- the reaction BH2OC(CF3)(CHC(CF3)(O))* → hfac* + BH2* on Ru(0001), hfac: hexafluoroacetylacetonate: harmonic transition-state theory on r2SCAN+rVV10//rev-vdW-DF2 (remark: the same calculation in rev-vdW-DF2 missed its lab check on barriers) log₁₀ of the forward rate constant kf (s⁻¹) at 200 °C 5.4, log₁₀ of the forward rate constant kf (s⁻¹) at 300 °C 6.7, log₁₀ of the forward rate constant kf (s⁻¹) at 400 °C 7.7, log10 of the reverse rate coefficient in s⁻¹ per surface site at 300 °C, for unit coverages of the reacting species 8.4, log10 γ at 300 °C, γ = reaction probability per gas-surface collision 0.0
- MoO(OH)Cl₂* dissociation to MoO₂Cl₂* + H* at the (321) surface of molybdenum: harmonic transition-state theory on RPBE//rev-vdW-DF2 log₁₀ of the forward rate constant kf (s⁻¹) at 200 °C 4.9, log₁₀ of the forward rate constant kf (s⁻¹) at 300 °C 6.3, log₁₀ of the forward rate constant kf (s⁻¹) at 400 °C 7.3, log10 of the reverse rate coefficient in s⁻¹ per surface site at 300 °C, for unit coverages of the reacting species -1.1